Computed values

the Li-Ag-Cu compound LiAgCu (Imma) was studied in SevenNet-0 (machine-learned potential), where its volume equals 17 Å³ per atom.